Calculations on the (O_N + C_B) complex in cubic boron nitride (S = 1/2 center, net charge +1, symmetry ~C3v) with r2SCAN on HSE06 geometries yield an integrated spin density summed over all B sites of 0.15 electrons, an integrated spin density summed over all C sites of 0.69 electrons, an integrated spin density summed over all N sites of 0.07 electrons and an integrated spin density summed over all O sites of 0.08 electrons.
With HSE, we obtain for the (F_C + B_Si) complex in 4H-silicon carbide (4H polytype, Si(h) and C(k) sites, q = +1, S = 1/2, ~C1) (remark: this charge is never the stable one) an integrated spin density summed over all B sites of 0.05 electrons, an integrated spin density summed over all C sites of 0.18 electrons, an integrated spin density summed over all F sites of 0.11 electrons and an integrated spin density summed over all Si sites of 0.67 electrons.